First-principles data

When Li₂HgSnTe₄ (lithium mercury tin telluride) (space group Pmn2₁) is calculated with HSE06 with spin-orbit coupling, the spin splitting at the conduction edge in HSE06 is 18 meV, the linear coefficient of the conduction edge's spin splitting in HSE06 is 0.76 eV Å, the share of Rashba's pattern in the conduction edge's spins in HSE06 is 96 %, the share of the conduction edge's spins on one axis in HSE06 is 71 %, the overall share of the conduction edge's spins on one axis in HSE06 is 71 % and the valley splitting of the valence edge in HSE06 is 0.000 meV.